According to DFT (PBEsol), cuprous selenide (Cu2Se) (space group Cmcm, no. 63) has a density of states N(E) averaged over approximately E_F ± 0.2 eV of 0.072 states/eV per atom, a modulus of rigidity (Hill average) of 21.78 GPa, a Hill Young's modulus E_H of 57.41 GPa, a ν_VRH of 0.318, a longitudinal sound velocity v_l (polycrystalline) of 3.489 km s⁻¹ and a polycrystalline shear wave velocity of 1.803 km s⁻¹.
At the DFT (PBEsol) level, CdPb2ZnO4 (space group Imm2) shows an atomic volume of 18.5 Å^3/atom.
At the r2SCAN meta-GGA level, Mg2PbCl6 (space group P-31m, no. 162) shows a c33 of 46.85 GPa, a c44 of 20.38 GPa, a ν_VRH of 0.318, a longitudinal sound velocity v_l (polycrystalline) of 4.197 km s⁻¹, a polycrystalline shear wave velocity of 2.166 km s⁻¹ and an elastic Debye temperature θ_D of 246.7 K.
According to PET-OMAD-S (machine-learned potential), Cs6BiSbSe6 (space group R3m, no. 160) has a modulus of rigidity (Hill average) of 6.08 GPa, a Hill Young's modulus E_H of 15.57 GPa, a c11 of 16.95 GPa, a c12 of 4.04 GPa, a c13 of 11.40 GPa and a c33 of 31.27 GPa.